Computed values

Calculations on Ge on Mg's site in rutile MgF2 (P42/mnm) with G₀W₀@r2SCAN + r2SCAN relaxation energies (remark: an unsure finite-size correction; the host's gap may be too narrow; not converged with the cell's size; not checked against measurements) yield a transition level (2+/0) above Ev of 6.16 eV. With RPBE//rev-vdW-DF2, we obtain for the reaction Cu(Me-amd)* + H* → Cu* + HMe-amd* on Cu(111) (HMe-amd: N,N'-dimethylacetamidine, Me-amd: N,N'-dimethylacetamidinate) (remark: the saddle is only one stage's, and another may be higher; DFT didn't follow the whole path) an activation energy Ea (reference: reactants adsorbed separately) of 0.68 eV. Calculations on the reaction BuPO3H2 → O2P(OH)Bu* + H* (by O-H scission; BuPO3H2 = butylphosphonic acid) on clean tungsten (110) surface (lateral cell area 1.13 nm², under 10 Pa of gas) with transition-state theory on rev-vdW-DF2//r2SCAN+rVV10 (remark: this method missed its lab check on sticking probabilities) yield a log10 of the first-order rate constant for reaction of the adsorbed species, in s⁻¹, at 250 °C of 12.8, a log10 kr (reverse reaction, kr in s⁻¹) at 250 °C of -3.3 and a log10 of the fraction of impinging molecules that react at 250 °C of 0.0. With r²SCAN, we obtain for nitrogen substituting for oxygen in amorphous indium gallium zinc oxide (In:Ga:Zn = 3:1:2) (where the host O had one 1.80 Å bond to Ga and two bonds to In of 2.07 and 2.24 Å) (remark: a learned potential made the glass; not checked against measurements, and a related check on crystals missed; the RPA puts such levels lower in energy; one site in one model) a transition level (+/-) below Ec of 0.14 eV. With optB88-vdW//r2SCAN+rVV10, we obtain for the reaction butanal → C4H7O* + H* (as an enolate) on hydroxylated monoclinic ZrO2(-111), with 4.5 bridging OH per nm² (1.33 nm² cell) (remark: r2SCAN+rVV10 missed its lab check on barriers) a transition-state energy relative to the separated reactants of -0.66 eV. Calculations on an O atom (bonded to 1 In, 1 Ga and 1 Zn; 3.57 Å from the defect) at interstitial H (charge -1; as a hydroxyl; nearest metals Zn at 2.3 Å, Zn at 2.6 Å, In at 2.9 Å, In at 3.0 Å and In at 3.3 Å) in amorphous InGaZnO4 of low density (5.24 g/cm³) with HSE06 on r2SCAN geometries (remark: such values missed their lab check; a learned potential made the glass; metals trap two of the electrons, and in HSE06 such forms are almost never as stable as charge +1) yield a C_Q(¹⁷O) of 5.52 MHz. Calculations on magnesium and zirconium co-doped GaN, hexagonal BN-like polymorph with planarity enforced, 8.33% and 8.33% of cation sites respectively (0 GPa, Ga40Mg4Zr4N48 quasirandom supercell, single configuration) with r²SCAN (remark: not checked against measurements) yield a lattice constant a of 3.364 Å and a unit-cell dimension along the c axis of 4.700 Å. Calculations on the reaction CH3Cl* → CH3* + Cl* on Al-terminated RuAl(100) with harmonic transition-state theory on RPBE//rev-vdW-DF2 yield a log₁₀ of the forward rate constant kf (s⁻¹) at 200 °C of 10.4, a log₁₀ of the forward rate constant kf (s⁻¹) at 300 °C of 10.9, a log₁₀ of the forward rate constant kf (s⁻¹) at 400 °C of 11.2, a common logarithm of the rate constant of the back reaction in s⁻¹ per site, at 300 °C and unit coverages of -10.1 and a common logarithm of the reaction probability per molecule striking the surface from the gas at 300 °C of -4.4. With HISS, we obtain for the N_O defect in amorphous In2O3 (average over sites) (remark: a learned potential made the glass; not checked against measurements, and a related check on crystals missed) a transition level (+/-) below Ec of 0.73 eV and a transition level (+/-) above Ev of 2.21 eV. Calculations on a Zn atom (neighbours O at 1.95, 1.98 and 1.99 Å; nearest metal Zn at 2.65 Å; 2.04 Å from the defect) at an O vacancy holding one H (charge 0; as H on metal; the missing O was bonded to 1 In and 3 Zn; nearest metals Zn at 2.0 Å, Zn at 2.2 Å, Zn at 2.3 Å, In at 2.4 Å and Zn at 2.7 Å) in amorphous In-Zn mixed oxide with a molar In-to-Zn ratio of 1:2 with HSE06 on r2SCAN geometries (remark: a learned potential made the glass; it may ionize in a larger cell; this form is never the stable one in HSE06) yield an atomic s spin population ρs in the PAW sphere of 0.057 electrons, a spin-up minus spin-down p occupancy of the atom's PAW sphere of 0.056 electrons and a l = 2 spin population in the atom's PAW augmentation sphere of 0.010 electrons. With r2SCAN + T-matrix and Boltzmann transport, we obtain for the Ni_Ga defect in hexagonal gallium mononitride (neutral charge state, spin moment 3 μB, orientationally averaged) (remark: this method missed its lab check; leaves out scattering by the defect's spin or reorientation) a lattice thermal conductivity κL (300 K, 1e17 defects/cm³) of 240 W/m-K, a kL (300 K, defect conc. 1e18 cm⁻³) of 240 W/m-K, a lattice thermal conductivity κl (300 K, 1e19 defects/cm³) of 238 W/m-K, a κ_latt(300 K) at a defect concentration of 1×10²⁰ cm⁻³ of 219 W/m-K and a lattice thermal conductivity at room temperature for a defect concentration of 1 × 10²¹ cm⁻³ of 143 W/m-K. Calculations on the reaction O-H* + Hf(MeCp)2Me2 → O-Hf(MeCp)Me2* + MeCpH (Hf(MeCp)2Me2 = dimethylbis(methylcyclopentadienyl)hafnium) on OH-terminated amorphous Al2O3 (7.2 OH nm⁻²) (lateral cell area 2.22 nm², under 10 Pa of gas) with transition-state theory on optB88-vdW//r2SCAN+rVV10 (remark: r2SCAN+rVV10 missed its lab check on sticking probabilities; includes a surface proton's move; one patch of a glass that a learned potential made; the slab has a lower form; with estimated vibrations) yield a log10 of the first-order rate constant for reaction of the adsorbed species, in s⁻¹, at 250 °C of 4.2. Calculations on the reaction SiMe3(NHSiMe3) → hmds* + H* (by N-H scission, opening one of the surface's Si-O bonds; SiMe3(NHSiMe3) = hexamethyldisilazane) on OH-terminated amorphous SiO2 (4.1 OH nm⁻²) (1.45 nm² surface unit cell) with rev-vdW-DF2//r2SCAN+rVV10 (remark: not checked against measurements; one patch of a glass that a learned potential made; the slab has a lower form) yield a ΔEr for forming the adsorbed products from the non-interacting reactants of -0.52 eV. With GGA-PBEsol, we obtain for Si (elemental silicon) (Fd-3m) (compressed along the [111] axis, cell otherwise free to relax) a compressive true stress σ_true at 12% compressive strain of 18.6 GPa, a compressive true stress σ_true at 14% compressive strain of 20.6 GPa, a compressive true stress σ_true at 16% compressive strain of 22.0 GPa, a compressive true stress σ_true at 18% compressive strain of 22.1 GPa, a compressive true stress σ_true at 19% compressive strain of 22.0 GPa and a compressive true stress σ_true at 20% compressive strain of 20.4 GPa. With GGA-PBEsol, we obtain for the band of the Si-H stretch of SiH bonded to three C (5 modes per cell) at the reacting site before the step Si-H* + HfCl4 → Si-HfCl3* + HCl on H-terminated 4H-SiC(0001) (one H per surface Si atom) (1.0 nm² supercell) a harmonic vibrational frequency (intensity-weighted average) of 2120 1/cm. With B2GP-PLYP-D3(BJ)//ωB97X-D3(BJ), we obtain for the Ir–Br bond in gas-phase IrBr (remark: not checked against measurements; includes a large, rough spin-orbit shift) a ΔE_diss(0 K) of 3.02 eV. With ωB97M-V//ωB97X-D3(BJ), we obtain for the gas-phase dissociation SiCl3(NHMe)⁺ → SiCl3⁺ + NHMe (remark: not checked against measurements) an energy of dissociation at 0 K of 3.08 eV. Calculations on an oxygen vacancy in an Mo(110)/m-HfO2(010)/Mo(110) electrode stack (1.6 Å from the outermost electrode layer at interface 1, site with 2 Hf + 2 Mo nearest neighbours, areal density 9.4×10¹³ cm⁻²) with HSE (remark: one site in one model; not checked against measurements) yield a defect formation energy at the electrode Fermi level, referenced to O2 molecules of 4.55 eV, an O scavenging energy with the electrode interior taking up this site's O interstitially (negative = energy gain) of 4.07 eV and a segregation energy of this site's O to the nearer interface (negative = segregation favored) of 0.14 eV. With HSE06 (partly with r2SCAN force constants) + T-matrix and Boltzmann transport, we obtain for the N_C defect in cubic diamond (carbon) (charge state +1, free-carrier scattering neglected, defect concentration 1 × 10²⁰ cm⁻³) (remark: the same calculation in r2SCAN missed its lab check on dopants that give free carriers) a ⟨τph-def⁻¹⟩ at 4 THz of 0.0045 ns⁻¹, a ⟨τph-def⁻¹⟩ at 6 THz of 0.024 ns⁻¹, a ⟨τph-def⁻¹⟩ at 8 THz of 0.082 ns⁻¹, a ⟨τph-def⁻¹⟩ at 12 THz of 0.48 ns⁻¹, a ⟨τph-def⁻¹⟩ at 16 THz of 2.4 ns⁻¹ and a ⟨τph-def⁻¹⟩ at 24 THz of 12 ns⁻¹. With scalar-relativistic CCSD(T), we obtain for a free pair of neutral neon and rhenium atoms (lowest electronic state found, classical scattering, repulsive part of the potential, vs. center-of-mass energy) (remark: not checked against measurements) an elastic momentum-transfer cross section Qm at 100 eV of 3.34 Å² and an elastic momentum-transfer cross section Qm at 300 eV of 1.97 Å². With ωB97X-D3(BJ), we obtain for gaseous TiCl2Br2⁺ (doublet, cation of: dibromodichlorotitanium) a centre-to-ligand Ti–Cl distance of 2.104 Å, a centre-to-ligand Ti–Br distance of 2.373 Å, a Br–Ti–Br angle of 76 deg, a bond angle ∠(Br–Ti–Cl) of 115 deg and a Cl–Ti–Cl angle of 115 deg. With r2SCAN+rVV10, we obtain for a 5-atom Cu cluster adsorbed on H-passivated Ge(100)-2×1, one H bonded to every dimer atom (most stable of the structures adsorbed flat) a shortest intracluster Cu–Cu distance of 2.35 Å, a nearest-neighbor distance to a surface H atom of 1.64 Å, a cluster charge by Bader (QTAIM) partitioning of 0.29 e, a total Hirshfeld spin moment of the cluster of 0.0 Bohr magnetons and an energy to detach the cluster from the support with its shape held frozen (positive if bound) of 4.75 eV. Calculations on the reaction of the SiGe oxide model cluster Ge(OH)2F-OSiH3 with HF and H3O⁺ in water that breaks the Ge–O bond (3 additional explicit water molecules, 1 M preassociated etchant, associative pathway) with ωB97M-V/SMD//B3LYP-D4 (remark: this method missed its lab check) yield an electronic energy of the third intermediate (an adduct) with respect to the isolated reactants of -91.9 kJ mol⁻¹, an electronic energy of the fourth transition state relative to the separated reactants (2 H transfers) of -63.1 kJ/mol, an E(adduct INT4) − E(separated reactants) of -73.5 kJ mol⁻¹, an electronic energy of the fifth transition state relative to the separated reactants (H transfer) of -62.3 kJ/mol, an electronic energy ΔE of intermediate 5 (adduct) with respect to the free reactants of -61.7 kJ mol⁻¹ and an electronic energy of the sixth transition state relative to the separated reactants (Ge-O breaks) of -46.1 kJ/mol. With HSE06 on r2SCAN geometries, we obtain for an O atom (bonded to 3 Ga; 2.68 Å from the defect) at an O vacancy holding one H (charge -1; as H on metal; the missing O was bonded to 3 Ga; nearest metals Ga at 1.7 Å, Ga at 1.9 Å, Ga at 2.2 Å, Ga at 2.7 Å and Ga at 3.2 Å) in amorphous Ga2O3 (remark: such values missed their lab check; a learned potential made the glass; metals trap two of the electrons, and in HSE06 such forms are almost never as stable as charge +1) a C_Q(¹⁷O) of 5.96 MHz.